Calculated properties

HfAgZn in P4/nmm / r²SCAN / volume: 18 Å³ per atom
InGa₃Se₄Te₂ in Cm / HSE / volume: 29 Å³ per atom